{"formula": "aqueous species Cr(NO3)2(H2O)4⁺", "case": "octahedral, quartet, ligand bound by 2 O; ligand, in any protonation state: nitrate", "xc": "ωB97M-V/SMD//B3LYP-D4 with no outer waters", "intrinsic atomic orbital charge on Cr [e]": 1.57, "mean intrinsic atomic orbital charge per NO3 ligand [e]": -0.66, "mean intrinsic atomic orbital charge per water ligand [e]": 0.19, "intrinsic atomic orbital charge on the most positive H [e]": 0.453, "spin population on Cr": 2.94}